Calculated properties

According to r²SCAN, the (0001) surface of Ba3RhC3N3 [P63/m] (5.7 Å film) has a calculated lowest direct bandgap of 0.657 eV.
According to HSE06, the (110) facet of Al2GeSe [I-42d] (8.1 Å thick film) has a calculated lowest direct bandgap of 1.517 eV.
According to r²SCAN, the (110) surface of YLuS3 [Cmcm] (3.6 Å film) has a calculated lowest direct bandgap of 1.313 eV.
According to HISS, the (100) facet of CaTi2WO8 [C2/m] (3.5 Å thick film) has a calculated lowest direct bandgap of 2.509 eV.